Simulation summary

- Y6SnP2S3 in C2/m: DFT (r2SCAN) Y–P nearest-neighbor distance 2.77 Å, Y–S nearest-neighbor distance 2.77 Å, Y–Sn nearest-neighbor distance 2.94 Å
- CaBi₆O₂₀As₄ in P1̄: DFT (r2SCAN) As–O nearest-neighbor distance 1.69 Å, Bi–O nearest-neighbor distance 2.11 Å, Ca–O nearest-neighbor distance 2.35 Å
- Ba2PbPuS5 in Cmc21: r²SCAN+rVV10 Pu–S nearest-neighbor distance 2.67 Å, Pb–S nearest-neighbor distance 2.71 Å, Ba–S nearest-neighbor distance 3.11 Å
- GdBO3 in C2/c: DFT (r2SCAN) B–O nearest-neighbor distance 1.44 Å, Gd–O nearest-neighbor distance 2.29 Å
- InZrIr₂ in I4/mmm: DFT (r2SCAN) Ir–In nearest-neighbor distance 2.83 Å, Ir–Zr nearest-neighbor distance 2.83 Å
- AlCuCoHf in F4̄3m: DFT (r2SCAN) Co–Al nearest-neighbor distance 2.65 Å, Hf–Co nearest-neighbor distance 2.65 Å, Hf–Cu nearest-neighbor distance 2.65 Å
- PdMg₄ in I4₁/a: DFT (r2SCAN) Mg–Pd nearest-neighbor distance 2.67 Å
- AuBiRbCl₆ in C2: r²SCAN+rVV10 Au–Cl nearest-neighbor distance 2.43 Å, Bi–Cl nearest-neighbor distance 2.59 Å, Rb–Cl nearest-neighbor distance 3.21 Å
- ScHfCu6 in Pmm2: DFT (r2SCAN) shortest Cu–Cu bond length 2.51 Å, Hf–Cu nearest-neighbor distance 2.67 Å, Sc–Cu nearest-neighbor distance 2.67 Å
- Ag₇Ca₃Ge₄ in C2/m: DFT (r2SCAN) Ag–Ge nearest-neighbor distance 2.62 Å, Ca–Ge nearest-neighbor distance 3.09 Å
- AgZrSc in C2/m: DFT (r2SCAN) shortest Zr–Zr bond length 2.85 Å, Sc–Ag nearest-neighbor distance 2.92 Å
- Cu₂GeSe₂S in Imm2: DFT (r2SCAN) Cu–S nearest-neighbor distance 2.26 Å, Ge–Se nearest-neighbor distance 2.37 Å
- GaPt₃Rh in Cmcm: DFT (r2SCAN) Pt–Ga nearest-neighbor distance 2.63 Å, Rh–Pt nearest-neighbor distance 2.69 Å
- Mg2InWO6 in P1: r²SCAN+U W–O nearest-neighbor distance 1.86 Å, Mg–O nearest-neighbor distance 2.00 Å, In–O nearest-neighbor distance 2.09 Å
- Mn₃NbB₂ in P6/mmm: DFT (r2SCAN) Mn–B nearest-neighbor distance 2.09 Å, Nb–B nearest-neighbor distance 2.84 Å
- RuK₃O₄F in I4/mcm: DFT (r2SCAN) Ru–O nearest-neighbor distance 1.77 Å, K–F nearest-neighbor distance 2.64 Å, K–O nearest-neighbor distance 2.66 Å
- TiAlMgS₄ in Imma: DFT (r2SCAN) Mg–S nearest-neighbor distance 2.42 Å, Al–S nearest-neighbor distance 2.44 Å, Ti–S nearest-neighbor distance 2.49 Å
- Rb2Ho2NpSe6 in C2/m: r²SCAN+rVV10 Np–Se nearest-neighbor distance 2.83 Å, Ho–Se nearest-neighbor distance 2.85 Å, Rb–Se nearest-neighbor distance 3.42 Å
- La2Ru2I in P63/mmc: r²SCAN+rVV10 shortest Ru–Ru bond length 2.50 Å, La–Ru nearest-neighbor distance 3.06 Å, La–I nearest-neighbor distance 3.56 Å
- Mg4SnSi in P4/mmm: DFT (r2SCAN) Mg–Si nearest-neighbor distance 2.80 Å, Mg–Sn nearest-neighbor distance 2.88 Å
- C₅H₅ClCuN₂O₃ in C2/c: r²SCAN+rVV10 O–H nearest-neighbor distance 0.98 Å, C–H nearest-neighbor distance 1.08 Å, C–O nearest-neighbor distance 1.23 Å, C–N nearest-neighbor distance 1.33 Å, Cu–N nearest-neighbor distance 1.98 Å, Cu–Cl nearest-neighbor distance 2.23 Å
- Pu₂CaTe₄ in I4̄2d: r²SCAN+rVV10 Ca–Te nearest-neighbor distance 3.16 Å, Pu–Te nearest-neighbor distance 3.16 Å
- Co₁₁Nd₃B₄ in P6/mmm: DFT (r2SCAN) Co–B nearest-neighbor distance 2.06 Å, shortest Co–Co bond length 2.45 Å, Nd–Co nearest-neighbor distance 2.91 Å
- In₂Pd₈Mn in C2/m: DFT (r2SCAN) Mn–Pd nearest-neighbor distance 2.68 Å, Pd–In nearest-neighbor distance 2.68 Å, shortest Pd–Pd bond length 2.72 Å